## tetragonal In$_4$AgAu (P4/mmm), $\mathrm{Cd_{Ag}}$ defect, 1 in 4
HSE12 results
remark: doubtful
density of states within about 0.4 eV of the Fermi level: 0.284 states/eV per atom

## rhombohedral Ni$_9$Ti$_2$Zr(0001) surface (R-3m), 18.7 Å film
EAM (force field) results
surface energy: 1.76 J/m2

## tetragonal ordered CdS$_{0.2}$Se$_{0.8}$(100) surface (I-4m2), 4.3 Å film
r2SCAN+rVV10 results
ionization energy: 5.97 eV

## tetragonal RhZrHf$_4$(110) surface (P4/mmm), 9.1 Å film
r2SCAN results
surface energy: 1.73 J/m2

## orthorhombic CdAg$_2$GeSe$_2$Te$_2$(110) surface (Fmm2), 6.1 Å film
LDA results
ionization energy: 5.27 eV

## monoclinic Mn$_3$K$_2$S$_4$ (P2/c)
r2SCAN results
remark: not the ground state
lattice constant a: 7.288 Å
lattice constant b: 5.998 Å
lattice constant c: 11.04 Å

## orthorhombic NiPt$_6$Mn$_2$ (Fmmm)
PET-OMat-S (machine-learned potential) results
remark: not the ground state
lowest optical phonon at the zone centre (negative if imaginary): 87.71 cm⁻¹

## monoclinic Mo$_2$Sb$_3$(100) surface (C2/m), 17.8 Å film
HSE06 results
density of states within about 0.2 eV of the Fermi level: 0.293 states/eV per atom

## Fe3Sn (P63/mmc), (10-10) surface, 13.9 Å film
PBEsol results
work function: 4.62 eV

## monoclinic Si$_2$S$_3$O (C2)
AM05 results
calculated band gap: 3.33 eV

## triclinic SnTiSe$_4$ (P-1), $\mathrm{In_{Sn}}$ defect, 1 in 4
HISS results
density of states within about 0.4 eV of the Fermi level: 0.255 states/eV per atom

## In4P2AsSb (P3m1), (11-20) surface, 10.7 Å film
r2SCAN results
mean distance to the nearest neighbour: 2.594 Å
distance between the film's outermost nuclei: 9.809 Å
shortest distance between two atoms: 2.484 Å